First-principles data

Compound  Symmetry  Functional  Result
TlCuF4  I4/mcm  r²SCAN  first-neighbor distance r(Cu–F) 1.90 Å; first-neighbor distance r(Tl–F) 2.45 Å
PtScF6  P-1, #2  r2SCAN shifted to the HSE06 gap  direct absorption onset at α = 1 μm⁻¹ 3.30 eV; theoretical blueshift of the absorption onset from the bandgap 0.11 eV; direct absorption onset at α = 10 μm⁻¹ 3.37 eV; absorption coefficient at 589 nm from direct transitions 0.00 per μm; photovoltaic efficiency limit of a 0.5 μm film from direct optical transitions 1.7 %